crystal	case	theory	remark	segregation energy from a substitutional site in bulk MoSi2 (negative if bound) (most stable site) [eV]
Si substitution for Mo at the (112)[1-10] symmetric tilt GB in C11b-type MoSi2	interface area per antisite atom A = 0.82 nm²	RPBE	not checked against measurements; the antisite atom relaxes over 1 Å off that site	-2.52